- ZrO$_2$:Ca,Nb (6.25 and 12.5 cat%, respectively) in the monoclinic P21/c phase, fully relaxed, single Zr$_{26}$Nb$_4$Ca$_2$O$_{64}$ SQS: HSE06 on r2SCAN+rVV10 geometries (remark: not checked against measurements) highest filled level relative to the polar Pca21 phase's (aligned at the anions) -0.05 eV, lowest empty level relative to the polar Pca21 phase's (aligned at the anions) -0.05 eV
- aqueous Ti(OH)$_2$F-OTi(OH)$_3$ + H$_2$O$_2$ reaction (Ti–O cleaved, etchant O–O bond preserved, TiO$_2$ cluster model), 1 M etchant, 3 more waters treated explicitly, bond from the metal to the incoming group forms first: ωB97M-V/C-PCM//B3LYP-D4 (remark: this method missed its lab check; the change with temperature is unreliable; the metal has fewer neighbors than in many solids, so may react far more easily than its film; the metal may hold too few waters; ωB97M-V's barriers on metals are below measured ones; forms with a further bridge, which can be much lower, were left out) log10 of the Eyring rate per bond in s⁻¹ (80 °C, 1 mol/L of etchant) 3.7
- reaction Co(tmeda)(C2H5)Cl* → Co(tmeda)Cl* + C2H5* on Co(0001), tmeda: tetramethylethylenediamine: harmonic transition-state theory on RPBE//rev-vdW-DF2 (remark: a pose with a barely broken bond is lower; the path may rise further; the barrier may be far too high, as the path may not begin at the reactant's lowest pose; only an estimate, as no saddle converged) log10 of the backward rate constant in s⁻¹ (300 °C, per site at unit coverages) -5.6
- cubic Y$_2$O$_3$, Si-for-Y substitution, charge +2, spin 1/2, on the Y site with 6 O at a mean 2.28 Å, about C1 symmetry, nucleus: O with 4 Y at 2.21 to 2.37 Å, 2.67 Å from the atom with the most spin: HSE06 principal ¹⁷O hyperfine value (smallest in size) -2.35 MHz, principal ¹⁷O hyperfine value (middle in size) -2.54 MHz, principal ¹⁷O hyperfine value (largest in size) -46.2 MHz, core-polarization part of the isotropic ¹⁷O hyperfine coupling 12.4 MHz
- Ge(100)-(2×1), with one H on each dimer atom, reaction Ge-H* + ZrCl4 → Ge-Cl* + ZrHCl3 (ligand's swap with surface hydrogen), 1.28 nm² cell: transition-state theory on r2SCAN+rVV10 (remark: not checked against measurements; the products lie above the transition state) log10 of the rate of crossing the barrier in s⁻¹ (from the gas at 1 Torr, per free site, 100 °C) -8.5, log10 of the rate of crossing the barrier in s⁻¹ (from the gas at 1 Torr, per free site, 200 °C) -6.5, log10 of the rate of crossing the barrier in s⁻¹ (from the gas at 1 Torr, per free site, 300 °C) -5.2, log10 of the rate of crossing the barrier in s⁻¹ (from the gas at 1 Torr, per free site, 400 °C) -4.2, log10 of the rate constant of crossing the barrier in s⁻¹ (from the adsorbed state, 100 °C) -4.0, log10 of the rate constant of crossing the barrier in s⁻¹ (from the adsorbed state, 200 °C) -0.5
- monoclinic HfO$_2$(010) film with Mo(110) top and bottom electrodes and 5.6 × 10¹⁴ cm⁻² of extra oxygen, O atom (bonded to 3 Hf at 2.09 to 2.16 Å and 1 Ti at 2.32 Å; bonded to the added Ti; 4.3 Å into the monoclinic HfO2(010) from the electrode's outer plane) at Ti on Hf's site (3.2 Å into the monoclinic HfO2(010) from the electrode's outer plane) in a stack: r2SCAN (remark: one small model of the interface) Bader charge of O (ground state) -1.35 e, gain of electrons on the atom with a core hole (in the bands within about 1 eV of the Fermi level) 0.00
- clean SrO-terminated (001) surface of tetragonal SrTiO$_3$, etch step PF3(g) → F (on 3 Sr and 1 Ti) + PF2 (on 1 O and 2 Sr), with the surface's Ti-O, Sr-O and Sr-O parted (PF3 breaking its P-F bond), 1.21 nm² surface cell: r2SCAN+rVV10 (remark: not checked against measurements) reaction energy (from the separated reactants to the product) -3.11 eV
- HfZrO$_4$ (space group Cmmm), Pd-for-Zr substitution, μ$_i$ = μ$_i$(pure element) for every species: rev-vdW-DF2 with HSE06 band edges (remark: not checked against measurements) formation energy with Fermi level in mid gap 9.79 eV, most stable charge with Fermi level in mid gap -1 e
- Ti2AlC (space group P63/mmc), Mg migration by the vacancy mechanism, on Al's site, paired with a vacancy of Al: RPBE on r2SCAN geometries (remark: not checked against measurements; activation energies built on it missed their lab check) migration barrier (within the (001) plane) 0.80 eV, top of the highest hop in which the guest moves (above the lowest guest-vacancy pair) 0.75 eV
- oxygen interstitial close to the amorphous HfO$_2$/amorphous Al$_2$O$_3$ interface, layer: amorphous Al$_2$O$_3$, distance from interface 1: 5.5 Å, bonded atoms: 1 Al + 1 O (charge +1), 3 Al (charge -2): r2SCAN (remark: one site in one model; shallow levels aren't counted) stable charge with the Fermi level at the VBM of amorphous HfO2 0.00 e, stable charge with the Fermi level at the CBM of amorphous HfO2 -2 e
- the reaction Zr(cyclo[CCHCHCHCH])(CH3)2(Cp)* → Zr(CH3)2(Cp)* + cyclo[CCHCHCHCH]* on Si-terminated ZrSi2(021) (axes c < a < b): harmonic transition-state theory on rev-vdW-DF2 (remark: this method missed its lab check on barriers; the path may rise further; only an estimate, as no saddle converged) log10 of the forward rate constant in s⁻¹ (200 °C) -0.9, log10 of the forward rate constant in s⁻¹ (300 °C) 1.7, log10 of the forward rate constant in s⁻¹ (400 °C) 3.5, log10 of the backward rate constant in s⁻¹ (300 °C, per site at unit coverages) -0.7
- non-crystalline In-Zn oxide of metal composition In:Zn = 1:2, O atom (bonded to 1 In and 3 Zn; 3.24 Å from the defect) at interstitial H (charge -1; as H on metal; nearest metals Zn at 1.8 Å, In at 1.9 Å, In at 2.3 Å, Zn at 2.8 Å and Zn at 3.2 Å): r2SCAN (remark: not checked against measurements; a learned potential made the glass; usually not the lowest form at this charge; includes a lasting rearrangement of the glass; without the cell's charged background, about 0.2 eV higher per unit of positive charge; with the core hole its sign may differ) initial-state O 1s binding-energy shift (relative to its element's mean in the defect-free film) 0.11 eV, initial-state O 1s binding-energy shift (relative to the same atom without the defect) -0.09 eV
- monoclinic HfO$_2$, N–Ti complex (N$_{i}$–Ti$_{Hf}$), total spin moment of 1 μB in the 0 charge state and 0 μB in the -1 charge state: DD-r2SCAN (remark: one charge is never the lowest (negative U); such values missed their lab check) vertical emission energy if radiative (electron capture at charge 0) 1.96 eV, vertical photoionization energy (electron release from charge -1) 5.09 eV
- atomic O on the Si/Ti-terminated TiSi(210) surface, axes b < c < a, 1.0 O atoms/nm², most stable site: rev-vdW-DF2 vibrational frequency of O in the fixed host (lowest of three modes) 310 cm⁻¹, vibrational frequency of O in the fixed host (middle of three modes) 398 cm⁻¹, vibrational frequency of O in the fixed host (highest of three modes) 535 cm⁻¹
- the reaction Hf(N(CH3)2)3(NH)* → Hf(HN(CH3)2)(N(CH3)2)2N* on Hf/N-terminated HfN(100): r2SCAN+rVV10//rev-vdW-DF2 (remark: the same calculation in rev-vdW-DF2 missed its lab check) activation barrier from the adsorbed reactant 1.74 eV
- argutite (GeO$_2$), Si–As complex (Si$_{Ge}$–As$_{Ge}$), charge 0, spin 1/2, about C2v symmetry, nucleus: Ge with 6 O at 1.86 to 1.91 Å, 3.48 Å from the atom with the most spin, mean of 2 alike: HSE06 (remark: this charge is never the stable one; the isotropic part lacks core polarization) isotropic ⁷³Ge hyperfine coupling a -17.2 MHz, axial ⁷³Ge hyperfine coupling b (A∥ = a + 2b) -0.28 MHz
- metathesis reaction ZrCl$_4$ + GeH$_4$ → ZrHCl$_3$ + GeH$_3$Cl in the gas phase: PBE0-D3(BJ)//ωB97X-D3(BJ) (remark: not checked against measurements) reaction enthalpy at 298 K 134.8 kJ/mol
- Si$_2$Cl$_6$* → 2 SiCl$_3$* on Br-precovered, Si-terminated TaSi$_2$(10-12) (6.5 Br nm⁻²), surface cell area 1.53 nm²: rev-vdW-DF2 (remark: the surface itself rearranges; the layer rearranges into a higher form than its reference, and a lower one may exist; further bonds break past the saddle) Si-Si distance in the transition state (breaking bond) 2.83 Å, magnitude of the transition state's imaginary frequency (rigid slab) 22 cm-1, net Bader charge on the adsorbate in the transition state -0.78 e, zero-point correction to the forward barrier -0.05 eV
- MgO, Sc–N complex (Sc$_{Mg}$–N$_{O}$), charge 0, C4v symmetry, local vibrational mode: the only one, mainly a stretch of Sc-N: HSE06 at r2SCAN's lattice (remark: its lab check passed, but had no case like this) harmonic wavenumber 754 cm-1
- ferroelectric LiNbO$_3$, Gd-for-Li substitution: DD-RSH-CAM distance from the Gd atom to its nearest neighbour, O (charge +2) 2.21 Å, displacement of the Gd atom from the lattice site (charge +2) 0.40 Å, distance from the Gd atom to its nearest neighbour, O (charge +1) 2.20 Å, displacement of the Gd atom from the lattice site (charge +1) 0.51 Å
- uncovered (0001) face of ruthenium, band of the symmetric C-H stretch of CH3 bonded to C (2 modes per cell) at the reacting site after the step SiH3(NiPr2) → SiH3* + NiPr2*, cell area 1.0 nm²: r2SCAN+rVV10 (remark: the product may have lower forms) mean length of the stretching bonds 1.092 Å, Cartesian force constant between the bond's two atoms (along the bond) 30.0 eV/Å²
- reaction of [Fe(C$_4$H$_4$O$_6$)(H$_2$O)$_3$] with H$_2$O in water to give [Fe(C$_4$H$_4$O$_6$)(OH)(H$_2$O)$_3$]⁻ and H⁺, ligand, in any protonation state: L-tartrate: r2SCAN-D4/SMD//B3LYP-D4 with no outer waters and a literature proton hydration energy (remark: the same calculation in ωB97M-V/SMD missed its lab check; the method's mean absolute error on like measurements is 4.0 log units) pKa at 25 °C 10.4
- interstitial H near the interfaces of the HfO$_2$/SiO$_2$/Si(110) structure, 1.2 Å into the Si from interface 1, the upper (110) face of Si against SiO2, bonded to 1 O at charge +1, bonded to 1 Si at charge -1: HSE06 (remark: one site in one model; a metastable level; its depth differs with its charge; this method missed its lab check; includes rebonding) mass-weighted displacement ΔQ between the charge states (0/-1) 9.6 amu^½ Å
- the gas-phase dissociation ZrCl3(NiPr2) → ZrCl2(NiPr2) + Cl: B2GP-PLYP-D3(BJ)//ωB97X-D3(BJ) (remark: not checked against measurements) bond dissociation energy at 0 K 5.18 eV